With optPBE-vdW, we obtain for the (311) surface of Po [Pm-3m] (8.0 Å film) a density of states within about 0.2 eV of the Fermi level of 0.380 states/eV per atom.

With DFT (LDA), we obtain for an antimony-for-tellurium substitution (next to 1 Ag and 2 In) in AgIn4AlTe8 [P-42m] (substituted fraction x = 1/16) (remark: doubtful) a net spin moment of the cell of 0.005 μB and a largest spin moment on one atom of 0.002 μB.